Relaxed structures from a DFT study of Be on Al's site next to interstitial H in AlAs (F-43m)

They can include metastable forms and reference structures, such as a clean host or a free molecule. Learned potentials proposed many of the starting structures, and made any amorphous part.

A periodic cell (Al127As128BeH), relaxed in HSE06:
257
Lattice="-11.3649 11.3649 11.3649 11.3649 -11.3649 11.3649 11.3649 11.3649 -11.3649" pbc="T T T"
Al 11.38 8.577 -8.545
Al 8.576 11.38 -8.544
As 7.104 7.104 -7.101
As 12.779 7.122 -7.121
As 9.947 9.947 -7.096
As 7.122 12.779 -7.121
Al 5.682 5.682 -5.681
Al 11.366 5.695 -5.692
Al 8.525 8.525 -5.681
Al 5.694 11.366 -5.692
As 7.101 4.261 -4.26
As 12.784 4.269 -4.268
As 4.261 7.101 -4.26
As 9.944 7.103 -4.262
As 7.103 9.945 -4.262
As 4.269 12.784 -4.267
Al 5.678 2.84 -2.84
Al 11.366 2.845 -2.845
Al 17.049 2.846 -2.838
Al 2.84 5.678 -2.84
Al 8.524 5.682 -2.842
Al 14.206 5.684 -2.842
Al 5.682 8.524 -2.842
Al 11.365 8.524 -2.842
Al 2.845 11.366 -2.845
Al 8.524 11.366 -2.842
Al 5.684 14.207 -2.842
Al 2.845 17.049 -2.838
As 7.103 1.421 -1.421
As 12.785 1.423 -1.422
As 18.473 1.43 -1.409
As 4.262 4.262 -1.42
As 9.945 4.263 -1.421
As 15.627 4.263 -1.42
As 1.421 7.103 -1.421
As 7.103 7.103 -1.421
As 12.786 7.104 -1.42
As 4.263 9.945 -1.421
As 9.943 9.943 -1.421
As 1.423 12.785 -1.422
As 7.103 12.787 -1.42
As 4.263 15.627 -1.42
As 1.43 18.473 -1.409
As 1.373 1.374 -1.335
Al 5.682 0.006 0.006
Al 2.837 2.837 -0.008
Al 8.524 2.84 -0.002
Al 14.208 2.84 0
Al 0.006 5.682 0.006
Al 5.682 5.682 -0.001
Al 11.367 5.682 -0.001
Al 2.84 8.524 -0.003
Al 8.523 8.523 -0.001
Al 5.682 11.367 -0.001
Al 11.362 11.362 0.001
Al 2.84 14.208 0
Be 0.311 0.311 0.311
As 7.103 -1.421 1.421
As 12.785 -1.422 1.423
As 18.473 -1.409 1.43
As 1.373 -1.335 1.374
As -1.336 1.374 1.374
As 4.261 1.424 1.425
As 9.944 1.416 1.417
As 15.63 1.42 1.42
As 1.424 4.261 1.425
As 7.103 4.26 1.418
As 12.788 4.261 1.421
As -1.421 7.103 1.421
As 4.26 7.103 1.418
As 9.945 7.103 1.42
As 1.416 9.944 1.417
As 7.103 9.945 1.42
As -1.422 12.785 1.423
As 4.261 12.788 1.421
As 1.419 15.63 1.42
As -1.409 18.473 1.43
Al 5.678 -2.841 2.84
Al 11.366 -2.845 2.846
Al 17.049 -2.838 2.846
Al 2.837 -0.009 2.837
Al 8.524 -0.003 2.841
Al 14.208 -0.001 2.841
Al -0.009 2.837 2.837
Al 5.682 2.84 2.84
Al 11.367 2.834 2.834
Al 17.057 2.839 2.839
Al -2.841 5.678 2.84
Al 2.84 5.682 2.84
Al 8.523 5.679 2.835
Al 14.211 5.681 2.841
Al -0.003 8.524 2.841
Al 5.679 8.523 2.835
Al 11.367 8.522 2.84
Al -2.845 11.366 2.846
Al 2.834 11.367 2.834
Al 8.522 11.367 2.84
Al -0.001 14.208 2.841
Al 5.681 14.211 2.841
Al -2.838 17.049 2.846
Al 2.838 17.057 2.839
As 7.101 -4.261 4.261
As 12.784 -4.268 4.27
As 4.262 -1.42 4.262
As 9.945 -1.421 4.263
As 15.627 -1.42 4.264
As 1.424 1.424 4.262
As 7.103 1.418 4.26
As 12.788 1.42 4.262
As 9.942 4.25 4.25
As -1.42 4.262 4.262
As 4.261 4.261 4.261
As 15.632 4.259 4.259
As -4.261 7.101 4.261
As 1.418 7.103 4.26
As 7.097 7.097 4.253
As 12.789 7.103 4.263
As -1.421 9.945 4.263
As 4.25 9.942 4.25
As 9.945 9.945 4.259
As -4.268 12.784 4.27
As 1.42 12.788 4.262
As 7.103 12.789 4.263
As -1.42 15.627 4.264
As 4.259 15.632 4.259
Al 5.682 -5.681 5.682
Al 11.366 -5.693 5.695
Al 2.84 -2.841 5.678
Al 8.523 -2.842 5.682
Al 14.207 -2.843 5.684
Al 0.006 0.006 5.683
Al 5.681 -0.001 5.682
Al 11.367 -0.001 5.682
Al -2.841 2.84 5.678
Al 2.84 2.84 5.683
Al 8.523 2.835 5.679
Al 14.211 2.84 5.681
Al -5.681 5.682 5.682
Al -0.001 5.682 5.682
Al 5.679 5.679 5.679
Al 11.369 5.662 5.662
Al -2.842 8.524 5.682
Al 2.835 8.524 5.679
Al 8.519 8.519 5.664
Al -5.693 11.366 5.695
Al -0.001 11.367 5.682
Al 5.662 11.369 5.662
Al 11.362 11.363 5.684
Al -2.843 14.207 5.684
Al 2.84 14.211 5.681
As 7.104 -7.101 7.104
As 12.779 -7.121 7.122
As 4.26 -4.261 7.102
As 9.944 -4.262 7.104
As 1.421 -1.421 7.103
As 7.103 -1.421 7.103
As 12.786 -1.421 7.104
As -1.421 1.421 7.103
As 4.26 1.418 7.103
As 9.945 1.42 7.103
As -4.261 4.261 7.102
As 1.418 4.26 7.103
As 7.097 4.253 7.098
As 12.789 4.262 7.104
As -7.102 7.104 7.104
As -1.421 7.103 7.103
As 4.253 7.098 7.098
As 9.93 7.072 7.072
As -4.262 9.945 7.104
As 1.42 9.945 7.103
As 7.072 9.931 7.072
As -7.121 12.779 7.122
As -1.421 12.787 7.104
As 4.262 12.789 7.103
Al 8.525 -5.682 8.526
Al 5.682 -2.842 8.524
Al 11.365 -2.842 8.524
Al 2.84 -0.003 8.524
Al 8.523 -0.001 8.523
Al -0.003 2.84 8.524
Al 5.679 2.835 8.524
Al 11.367 2.839 8.522
Al -2.842 5.682 8.524
Al 2.835 5.679 8.524
Al 8.519 5.664 8.519
Al -5.682 8.525 8.526
Al -0.001 8.523 8.523
Al 5.664 8.519 8.519
Al 11.404 8.454 8.455
Al -2.842 11.366 8.525
Al 2.839 11.367 8.522
Al 8.455 11.404 8.455
Al 11.38 -8.545 8.577
Al -8.545 11.38 8.577
As 9.763 9.762 9.763
As 9.947 -7.096 9.948
As 7.103 -4.262 9.945
As 4.262 -1.421 9.946
As 9.943 -1.421 9.943
As 1.416 1.416 9.944
As 7.103 1.42 9.946
As 4.25 4.25 9.942
As -1.421 4.263 9.946
As 9.945 4.259 9.945
As -4.262 7.103 9.945
As 1.42 7.103 9.946
As 7.072 7.072 9.931
As -7.096 9.947 9.948
As -1.421 9.943 9.943
As 4.259 9.945 9.945
H 10.642 10.64 10.641
Al 8.576 -8.545 11.38
Al 5.694 -5.693 11.367
Al 2.845 -2.845 11.366
Al 8.524 -2.842 11.366
Al 5.682 -0.001 11.367
Al 11.362 0.001 11.363
Al -2.845 2.845 11.366
Al 2.834 2.834 11.367
Al 8.522 2.839 11.368
Al -5.693 5.695 11.367
Al -0.001 5.682 11.367
Al 5.662 5.662 11.369
Al 11.362 5.683 11.363
Al -2.842 8.524 11.366
Al 2.839 8.522 11.368
Al 8.455 8.455 11.404
Al -8.545 8.577 11.38
Al 0.001 11.362 11.363
Al 5.683 11.363 11.363
As 7.122 -7.121 12.779
As 4.269 -4.268 12.784
As 1.422 -1.422 12.786
As 7.103 -1.421 12.787
As -1.422 1.423 12.785
As 4.261 1.42 12.788
As -4.268 4.269 12.784
As 1.42 4.261 12.788
As 7.103 4.262 12.789
As -7.121 7.122 12.779
As -1.421 7.103 12.787
As 4.262 7.103 12.789
Al 5.684 -2.843 14.207
Al 2.84 -0.001 14.208
Al -0.001 2.84 14.208
Al 5.681 2.84 14.211
Al -2.843 5.684 14.207
Al 2.84 5.681 14.211
As 4.263 -1.42 15.627
As 1.419 1.42 15.63
As -1.42 4.263 15.627
As 4.259 4.259 15.632
Al 2.845 -2.838 17.049
Al -2.838 2.845 17.049
Al 2.838 2.838 17.058
As 1.43 -1.409 18.473
As -1.409 1.43 18.473

A periodic cell (Al127As128BeH), relaxed in DD-r2SCAN (12.1% exact exchange):
257
Lattice="-11.335 11.335 11.335 11.335 -11.335 11.335 11.335 11.335 -11.335" pbc="T T T"
Al 11.349 8.553 -8.521
Al 8.552 11.35 -8.521
As 7.085 7.086 -7.082
As 12.745 7.103 -7.101
As 9.921 9.922 -7.076
As 7.102 12.746 -7.101
Al 5.667 5.667 -5.665
Al 11.337 5.68 -5.676
Al 8.503 8.504 -5.666
Al 5.679 11.337 -5.676
As 12.75 4.258 -4.255
As 9.918 7.085 -4.25
As 7.085 9.919 -4.25
As 4.258 12.751 -4.255
As 7.083 4.25 -4.249
As 4.25 7.083 -4.249
Al 5.663 2.833 -2.832
Al 11.336 2.838 -2.837
Al 17.004 2.839 -2.83
Al 2.832 5.664 -2.832
Al 8.501 5.668 -2.834
Al 14.169 5.67 -2.834
Al 5.667 8.502 -2.834
Al 11.336 8.502 -2.834
Al 2.838 11.336 -2.836
Al 8.502 11.336 -2.833
Al 5.669 14.17 -2.834
Al 2.838 17.004 -2.83
As 7.084 1.418 -1.417
As 12.752 1.419 -1.418
As 18.424 1.427 -1.405
As 4.251 4.252 -1.416
As 9.919 4.252 -1.417
As 15.586 4.253 -1.416
As 1.417 7.085 -1.417
As 7.084 7.085 -1.417
As 12.753 7.085 -1.416
As 4.251 9.92 -1.417
As 9.917 9.918 -1.416
As 1.419 12.752 -1.418
As 7.085 12.753 -1.416
As 4.252 15.586 -1.415
As 1.426 18.424 -1.405
As 1.372 1.373 -1.335
Al 5.668 0.006 0.006
Al 2.83 2.83 -0.008
Al 8.502 2.833 -0.002
Al 14.171 2.833 0
Al 0.006 5.668 0.006
Al 5.667 5.667 -0.001
Al 11.337 5.667 0
Al 2.833 8.502 -0.002
Al 8.501 8.501 0
Al 5.667 11.337 0
Al 11.333 11.333 0.001
Al 2.833 14.171 0
Be 0.309 0.31 0.31
As 7.084 -1.417 1.418
As 12.752 -1.418 1.42
As 18.424 -1.405 1.427
As 1.372 -1.335 1.373
As -1.336 1.373 1.373
As 4.25 1.421 1.421
As 9.918 1.413 1.414
As 15.589 1.416 1.417
As 7.084 4.249 1.415
As 1.42 4.251 1.421
As 12.754 4.251 1.417
As -1.418 7.085 1.418
As 4.249 7.085 1.415
As 9.919 7.085 1.417
As 1.413 9.918 1.413
As 7.084 9.92 1.417
As -1.418 12.752 1.42
As 4.25 12.754 1.417
As 1.416 15.589 1.417
As -1.406 18.425 1.427
Al 5.663 -2.833 2.833
Al 11.336 -2.837 2.839
Al 17.004 -2.83 2.839
Al 2.83 -0.008 2.831
Al 8.502 -0.002 2.834
Al 14.171 0 2.834
Al -0.009 2.83 2.831
Al 5.667 2.833 2.833
Al 11.337 2.827 2.827
Al 17.012 2.832 2.832
Al -2.833 5.664 2.833
Al 2.833 5.668 2.833
Al 8.501 5.664 2.828
Al 14.173 5.667 2.834
Al -0.003 8.502 2.834
Al 5.664 8.501 2.828
Al 11.337 8.5 2.833
Al -2.837 11.336 2.839
Al 2.826 11.338 2.827
Al 8.499 11.338 2.833
Al -0.001 14.171 2.834
Al 5.666 14.174 2.834
Al -2.831 17.004 2.839
Al 2.831 17.013 2.832
As 7.084 1.415 4.25
As 9.916 4.24 4.24
As 15.591 4.248 4.248
As 1.414 7.085 4.25
As 7.079 7.079 4.243
As 4.239 9.916 4.24
As 9.918 9.919 4.249
As 4.248 15.591 4.248
As 12.75 -4.256 4.259
As 7.083 -4.249 4.25
As 4.251 -1.416 4.252
As 9.919 -1.417 4.252
As 15.586 -1.416 4.253
As 1.42 1.421 4.251
As 12.754 1.417 4.251
As -1.417 4.252 4.252
As 4.25 4.25 4.25
As -4.25 7.083 4.25
As 12.755 7.085 4.252
As -1.418 9.92 4.252
As -4.256 12.751 4.259
As 1.416 12.754 4.251
As 7.084 12.756 4.252
As -1.416 15.586 4.253
Al 11.339 5.648 5.648
Al 8.497 8.497 5.65
Al 5.648 11.339 5.648
Al 5.667 -5.666 5.667
Al 11.336 -5.677 5.68
Al 2.832 -2.833 5.664
Al 8.501 -2.834 5.668
Al 14.169 -2.834 5.67
Al 0.006 0.006 5.668
Al 5.667 -0.001 5.668
Al 11.337 0 5.668
Al -2.833 2.833 5.664
Al 2.832 2.833 5.668
Al 8.501 2.828 5.665
Al 14.173 2.833 5.667
Al -5.666 5.667 5.667
Al -0.001 5.667 5.667
Al 5.664 5.665 5.665
Al -2.835 8.502 5.668
Al 2.828 8.501 5.665
Al -5.677 11.337 5.68
Al -0.001 11.337 5.668
Al 11.333 11.333 5.669
Al -2.835 14.17 5.67
Al 2.833 14.174 5.667
As 7.085 -7.082 7.086
As 12.745 -7.101 7.103
As 9.918 -4.25 7.086
As 4.249 -4.249 7.084
As 1.417 -1.417 7.085
As 7.084 -1.417 7.085
As 12.753 -1.416 7.086
As -1.418 1.418 7.085
As 4.249 1.415 7.085
As 9.919 1.417 7.085
As 1.414 4.25 7.085
As 7.079 4.243 7.08
As -4.25 4.25 7.084
As 12.755 4.251 7.085
As -7.083 7.085 7.086
As -1.418 7.085 7.085
As 4.242 7.079 7.08
As 9.905 7.055 7.055
As -4.251 9.919 7.085
As 1.416 9.919 7.085
As 7.055 9.905 7.055
As -7.102 12.746 7.103
As -1.417 12.753 7.085
As 4.251 12.756 7.085
Al 11.375 8.434 8.434
Al 8.433 11.376 8.434
Al 8.503 -5.666 8.504
Al 5.667 -2.834 8.502
Al 11.336 -2.834 8.503
Al 2.833 -0.002 8.503
Al 8.501 0 8.502
Al -0.003 2.834 8.503
Al 5.664 2.828 8.502
Al 11.337 2.833 8.5
Al 8.497 5.65 8.497
Al -2.835 5.668 8.502
Al 2.827 5.665 8.502
Al -5.667 8.504 8.504
Al -0.001 8.501 8.501
Al 5.649 8.497 8.497
Al -2.834 11.336 8.502
Al 2.832 11.338 8.5
Al 11.349 -8.521 8.553
Al -8.522 11.35 8.553
As 9.737 9.738 9.738
As 9.921 -7.077 9.922
As 7.085 -4.25 9.919
As 4.251 -1.417 9.92
As 9.917 -1.417 9.918
As 1.413 1.413 9.919
As 7.084 1.417 9.92
As 4.239 4.24 9.917
As 9.918 4.248 9.919
As -1.418 4.252 9.92
As -4.251 7.085 9.919
As 1.416 7.085 9.92
As 7.054 7.055 9.906
As -7.077 9.922 9.922
As -1.417 9.917 9.918
As 4.248 9.919 9.919
H 10.612 10.611 10.612
Al 8.552 -8.521 11.35
Al 5.679 -5.677 11.337
Al 2.838 -2.837 11.336
Al 8.502 -2.834 11.336
Al 5.667 0 11.337
Al 11.333 0.001 11.333
Al -2.837 2.838 11.336
Al 2.826 2.827 11.338
Al 8.499 2.833 11.338
Al 5.648 5.648 11.34
Al -5.677 5.68 11.337
Al -0.001 5.668 11.338
Al 11.333 5.669 11.334
Al -2.834 8.502 11.336
Al 2.832 8.5 11.338
Al 0.001 11.333 11.333
Al 5.668 11.333 11.333
Al 8.433 8.434 11.376
Al -8.522 8.553 11.35
As 7.102 -7.101 12.746
As -7.102 7.103 12.746
As 4.258 -4.256 12.751
As 1.419 -1.418 12.752
As 7.085 -1.416 12.754
As -1.418 1.419 12.752
As 4.25 1.417 12.755
As -4.256 4.258 12.751
As 1.416 4.251 12.755
As 7.084 4.252 12.756
As -1.417 7.085 12.754
As 4.251 7.085 12.756
Al 5.669 -2.834 14.17
Al 2.833 0 14.171
Al -0.001 2.834 14.171
Al 5.666 2.833 14.174
Al -2.835 5.67 14.17
Al 2.833 5.667 14.174
As 4.252 -1.416 15.586
As 1.416 1.416 15.589
As 4.248 4.248 15.592
As -1.416 4.253 15.586
Al 2.838 -2.831 17.004
Al -2.831 2.839 17.004
Al 2.831 2.832 17.013
As 1.426 -1.405 18.425
As -1.406 1.427 18.425

A periodic cell (Al127As128BeH), relaxed in r2SCAN:
257
Lattice="-11.3574 11.3574 11.3574 11.3574 -11.3574 11.3574 11.3574 11.3574 -11.3574" pbc="T T T"
Al 11.372 8.57 -8.538
Al 8.57 11.373 -8.538
As 7.099 7.099 -7.096
As 12.77 7.117 -7.115
As 9.941 9.941 -7.091
As 7.116 12.771 -7.115
Al 5.678 5.678 -5.676
Al 11.359 5.691 -5.688
Al 8.52 8.52 -5.677
Al 5.69 11.359 -5.688
As 7.097 4.258 -4.257
As 12.776 4.267 -4.264
As 4.258 7.097 -4.257
As 9.938 7.099 -4.258
As 7.099 9.938 -4.259
As 4.266 12.776 -4.264
Al 5.674 2.839 -2.838
Al 11.358 2.844 -2.842
Al 17.037 2.845 -2.836
Al 2.838 5.675 -2.838
Al 8.518 5.679 -2.839
Al 14.197 5.681 -2.84
Al 5.678 8.519 -2.839
Al 11.358 8.519 -2.839
Al 2.843 11.359 -2.842
Al 8.518 11.359 -2.839
Al 5.68 14.198 -2.84
Al 2.844 17.038 -2.836
As 7.098 1.421 -1.42
As 12.777 1.422 -1.42
As 18.46 1.43 -1.408
As 4.259 4.26 -1.418
As 9.939 4.26 -1.42
As 15.616 4.261 -1.418
As 1.42 7.099 -1.42
As 7.098 7.099 -1.419
As 12.778 7.099 -1.419
As 4.26 9.939 -1.42
As 9.936 9.937 -1.419
As 1.422 12.777 -1.42
As 7.099 12.779 -1.419
As 4.26 15.617 -1.418
As 1.429 18.461 -1.408
As 1.373 1.374 -1.337
Al 5.679 0.006 0.006
Al 2.834 2.835 -0.008
Al 8.519 2.839 -0.002
Al 14.199 2.839 0
Al 0.006 5.679 0.006
Al 5.678 5.678 -0.001
Al 11.359 5.679 0
Al 2.839 8.519 -0.002
Al 8.517 8.518 0
Al 5.678 11.36 0
Al 11.355 11.355 0.001
Al 2.838 14.199 0
Be 0.305 0.305 0.305
As 7.098 -1.42 1.421
As 12.777 -1.421 1.422
As 18.46 -1.408 1.43
As 1.373 -1.337 1.374
As -1.337 1.374 1.374
As 4.259 1.424 1.424
As 9.937 1.416 1.416
As 15.619 1.419 1.419
As 1.423 4.259 1.424
As 7.098 4.258 1.418
As 12.779 4.259 1.42
As -1.42 7.099 1.421
As 4.257 7.099 1.418
As 9.939 7.099 1.42
As 1.415 9.938 1.416
As 7.098 9.939 1.42
As -1.421 12.777 1.422
As 4.259 12.78 1.42
As 1.419 15.62 1.419
As -1.408 18.461 1.43
Al 5.674 -2.838 2.839
Al 11.358 -2.842 2.844
Al 17.037 -2.836 2.845
Al 2.834 -0.008 2.835
Al 8.519 -0.002 2.839
Al 14.199 0 2.839
Al -0.009 2.835 2.835
Al 5.678 2.839 2.839
Al 11.36 2.833 2.833
Al 17.046 2.837 2.837
Al -2.839 5.675 2.839
Al 2.838 5.679 2.839
Al 8.518 5.676 2.834
Al 14.202 5.678 2.839
Al -0.003 8.519 2.839
Al 5.675 8.518 2.834
Al 11.36 8.517 2.838
Al -2.843 11.359 2.844
Al 2.832 11.36 2.833
Al 8.516 11.36 2.838
Al -0.001 14.199 2.839
Al 5.677 14.202 2.839
Al -2.837 17.038 2.845
Al 2.837 17.047 2.837
As 9.935 4.248 4.248
As 4.248 9.936 4.248
As 7.097 -4.257 4.259
As 12.776 -4.264 4.267
As 4.259 -1.419 4.26
As 9.939 -1.42 4.261
As 15.616 -1.419 4.261
As 1.423 1.424 4.259
As 7.098 1.417 4.258
As 12.779 1.42 4.259
As -1.419 4.26 4.26
As 4.258 4.258 4.259
As 15.622 4.257 4.257
As -4.258 7.097 4.259
As 1.417 7.099 4.258
As 7.093 7.094 4.252
As 12.78 7.099 4.26
As -1.42 9.939 4.261
As 9.938 9.939 4.257
As -4.265 12.776 4.267
As 1.419 12.78 4.259
As 7.098 12.781 4.26
As -1.419 15.617 4.261
As 4.256 15.622 4.257
Al 5.678 -5.677 5.679
Al 11.359 -5.688 5.691
Al 2.838 -2.838 5.675
Al 8.518 -2.84 5.679
Al 14.197 -2.84 5.681
Al 0.006 0.006 5.68
Al 5.678 -0.001 5.678
Al 11.359 0 5.679
Al -2.839 2.839 5.675
Al 2.838 2.839 5.679
Al 8.518 2.834 5.676
Al 14.202 2.839 5.678
Al -5.677 5.678 5.679
Al -0.001 5.678 5.678
Al 5.675 5.676 5.676
Al 11.361 5.66 5.66
Al -2.84 8.519 5.679
Al 2.833 8.518 5.676
Al 8.513 8.514 5.661
Al -5.688 11.359 5.691
Al -0.001 11.36 5.679
Al 5.659 11.362 5.66
Al 11.355 11.356 5.68
Al -2.841 14.198 5.681
Al 2.838 14.202 5.678
As 7.099 -7.096 7.1
As 12.77 -7.115 7.117
As 4.258 -4.257 7.098
As 9.938 -4.259 7.1
As 1.42 -1.42 7.099
As 7.098 -1.42 7.099
As 12.778 -1.419 7.1
As -1.42 1.421 7.099
As 4.257 1.417 7.099
As 9.939 1.419 7.099
As -4.258 4.258 7.098
As 1.417 4.258 7.099
As 7.093 4.251 7.094
As 12.78 4.26 7.099
As -7.097 7.1 7.1
As -1.42 7.099 7.099
As 4.251 7.094 7.094
As 9.925 7.069 7.07
As -4.259 9.939 7.1
As 1.419 9.939 7.099
As 7.069 9.925 7.07
As -7.116 12.771 7.117
As -1.419 12.779 7.099
As 4.259 12.781 7.099
Al 8.52 -5.677 8.521
Al 5.678 -2.84 8.519
Al 11.358 -2.839 8.519
Al 2.839 -0.002 8.519
Al 8.517 0 8.518
Al -0.003 2.839 8.519
Al 5.675 2.834 8.519
Al 11.36 2.838 8.517
Al -2.84 5.679 8.519
Al 2.833 5.676 8.519
Al 8.513 5.661 8.514
Al -5.678 8.521 8.521
Al -0.001 8.518 8.518
Al 5.66 8.514 8.514
Al 11.398 8.451 8.451
Al -2.84 11.358 8.519
Al 2.838 11.36 8.517
Al 8.45 11.399 8.451
Al 11.372 -8.538 8.57
Al -8.539 11.373 8.57
As 9.756 9.756 9.757
As 9.941 -7.091 9.942
As 7.099 -4.259 9.939
As 4.26 -1.42 9.94
As 9.936 -1.419 9.937
As 1.416 1.416 9.938
As 7.098 1.419 9.939
As 4.248 4.248 9.936
As -1.42 4.26 9.94
As 9.938 4.257 9.939
As -4.259 7.099 9.939
As 1.419 7.099 9.939
As 7.069 7.069 9.926
As -7.091 9.941 9.942
As -1.42 9.937 9.937
As 4.256 9.939 9.939
H 10.635 10.636 10.636
Al 8.57 -8.538 11.373
Al 5.69 -5.688 11.36
Al 2.843 -2.842 11.359
Al 8.518 -2.839 11.359
Al 5.678 0 11.36
Al 11.355 0.001 11.356
Al -2.843 2.844 11.359
Al 2.832 2.833 11.36
Al 8.516 2.838 11.361
Al -5.688 5.691 11.36
Al -0.001 5.679 11.36
Al 5.659 5.66 11.362
Al 11.355 5.68 11.356
Al -2.84 8.519 11.359
Al 2.838 8.517 11.361
Al 8.45 8.451 11.399
Al -8.539 8.57 11.373
Al 0.001 11.355 11.356
Al 5.679 11.356 11.356
As 7.116 -7.115 12.771
As 4.266 -4.264 12.776
As 1.422 -1.421 12.778
As 7.099 -1.419 12.779
As -1.421 1.422 12.778
As 4.258 1.42 12.78
As -4.265 4.267 12.776
As 1.419 4.259 12.78
As 7.098 4.26 12.781
As -7.116 7.117 12.771
As -1.419 7.099 12.779
As 4.259 7.099 12.781
Al 5.68 -2.84 14.198
Al 2.839 0 14.199
Al -0.001 2.839 14.199
Al 5.677 2.839 14.202
Al -2.841 5.681 14.198
Al 2.838 5.678 14.202
As 4.261 -1.419 15.617
As 1.419 1.419 15.62
As -1.419 4.261 15.617
As 4.256 4.257 15.623
Al 2.844 -2.836 17.038
Al -2.837 2.845 17.038
Al 2.837 2.837 17.047
As 1.429 -1.408 18.461
As -1.408 1.43 18.461
